Calculated properties

According to optB88-vdW//rev-vdW-DF2, the reaction Ru(C2H5)F4* → Ru(C2H4)F4* + H* on Ru(0001) (remark: this method puts whole depositions too far uphill) has a ΔE_rxn (species adsorbed separately) of -0.34 eV.
At the rev-vdW-DF2 level, the reaction IrCp(CO)2* → Ir(cyclo[CCHCHCHCH])(CO)2* + H* on Ir(111) (remark: this method puts whole depositions too far uphill) shows a ΔE_rxn (species adsorbed separately) of -0.34 eV.
According to rev-vdW-DF2, the reaction Sc(Cp)* + H* → Sc* + CpH* on Sc/Si-terminated ScSi(010) (axes c < a < b) (remark: this method puts whole depositions too far uphill; the program warned about an electronic state) has a ΔE_rxn (species adsorbed separately) of 1.80 eV.
At the rev-vdW-DF2//r2SCAN+rVV10 level, the reaction OH* + CF3C2H4SH → C3H4F3S* + H2O on a-SiO2 with an OH site density of 4.1 sites/nm² (1.45 nm² surface unit cell) (remark: not checked against measurements; one patch of a glass that a learned potential made; the slab has a lower form) shows a final-state energy with products adsorbed, relative to reactants at infinite separation of 0.27 eV, an overall reaction energy, separated reactants to separated products of 0.34 eV and an E_des of the gaseous product of 0.07 eV.